Formula	Symmetry	Method	Net moment [μB/atom]
CeTh3O8	I-43m	r²SCAN	0.00
CaBe13	Fm-3c, No. 226	r²SCAN	0.00
Zn3BeS4	R3m, No. 160	r²SCAN	0.00
La2W3O12	C2/c, No. 15	HSE	0.00